Calculated properties

hafnium manganese boride (HfMnB4) [Pbam] by r2SCAN => d ln M/d ln V 3.77, bulk modulus under hydrostatic loading 239 GPa
Fr4RuO4 [I4/m] by r²SCAN+rVV10 shifted to the HSE06 gap => calculated onset–gap separation (E_onset − E_gap) 0.68 eV, direct absorption onset at α = 10 μm⁻¹ 3.10 eV, absorption coefficient at 589 nm from direct transitions 0.052 per μm, ideal solar cell efficiency for a 0.5 μm thick absorber with direct absorption only 5.2 %
hafnium zirconium aluminum antimonide (Hf3Zr3AlSb2) [P-62m] by r2SCAN => worst-axis resistivity scaling figure of merit ρ0 × λ 86.7 ×10⁻¹⁶ Ω m²
Sr2CaPt7Al2 intermetallic [R-3m] by r2SCAN => mean atoms-in-molecules (AIM) basin volume for Sr 17.3 Å3, mean atoms-in-molecules (AIM) basin volume for Ca 13.5 Å3, mean atoms-in-molecules (AIM) basin volume for Pt 24.0 Å3, mean atoms-in-molecules (AIM) basin volume for Al 5.5 Å3
Sc3MgIr4 intermetallic [R-3m] by r2SCAN => worst-axis resistivity scaling figure of merit ρ0 × λ 11.4 ×10⁻¹⁶ Ω m²
Nb3MnFe8 intermetallic [R3m] by r2SCAN => μ0M 1.46 T, spin polarization at EF 30 %
Br3Cl2IK6 [C2/m] by r²SCAN+rVV10 => mean atoms-in-molecules (AIM) basin volume for K 22.0 Å3, mean atoms-in-molecules (AIM) basin volume for I 57.6 Å3, mean atoms-in-molecules (AIM) basin volume for Br 47.8 Å3, mean atoms-in-molecules (AIM) basin volume for Cl 41.6 Å3
Fe3B7O13F [R3c] by r²SCAN+U => average volume per atom 9.3 Å^3/atom
LiMoO11P2W [Cm] by r²SCAN+U => net spin moment 0.00 μB per atom
CsPbAsCl6 [P312] by r²SCAN+rVV10 => calculated bandgap 3.48 eV
ClNPa [Pmmn] by r²SCAN+rVV10 => electron effective mass along the b axis 2.4 m_0, me*[100] 2.6 m_0, electron effective mass along c 5.1 m_0
K2SSb2Se3 [P1] by r²SCAN+rVV10 => G 8.1 GPa, tensile modulus 21.4 GPa, negative ratio of transverse to axial strain 0.31, mass per unit volume 3.91 g/cc, bulk modulus under hydrostatic loading 17.7 GPa, universal anisotropy index (5G_V/GR + KV/KR − 6) 6.3
PbCu2(AsO4)(OH)3·2H2O [P21/c] by HSE06 => calculated minimum direct energy gap 4.06 eV, calculated Eg (with SOC) 4.05 eV
BC2Ta3 [I4/mmm] by r2SCAN => mean atoms-in-molecules (AIM) basin volume for Ta 11.1 Å3, mean atoms-in-molecules (AIM) basin volume for B 11.6 Å3, mean atoms-in-molecules (AIM) basin volume for C 11.7 Å3
silver ruthenium oxide (Ag2RuO4) [C2/m] by r2SCAN => average volume per atom 12.6 Å^3/atom
La5IrS4 [I4/mmm] by r²SCAN+rVV10 => closest La–Ir contact distance 2.84 Å, closest La–S contact distance 2.94 Å